Calculated properties

Calculations on a 2-atom platinum cluster supported on hydroxylated α-Al<sub>2</sub>O<sub>3</sub>(0001) bearing 15.3 bridging OH per square nanometre (lowest form found, unreacted with the surface) with rev-vdW-DF2 (remark: the same calculation in r2SCAN+rVV10 missed its lab check; the program warned about an electronic state) yield an energy released per atom on forming the adsorbed cluster from free gas-phase atoms (positive if exothermic) of 2.85 eV.